First-principles data

Compound  Space group  observed  Theory  Density ρ [g/cm³]  Decomposition energy (negative if stable) [meV per atom]  Energy of cohesion [eV/atom]  Density of states at the Fermi energy [per eV per atom]
CuS2  P42/mnm  CuS2 (pyrite type, Pa-3): density = 4.24 g/cm³  r²SCAN  3.16  62  3.40  0.14